| crystal | space group | system | functional | DOS near E_F (about ±0.2 eV) [states/eV per atom] |
|---|---|---|---|---|
| Zr2Ni2In(110) surface | Cmmm | 15.0 Å thick film | HSE | 0.576 |
| TiPtAu(110) surface | I4mm | 9.4 Å thick film | LDA | 0.598 |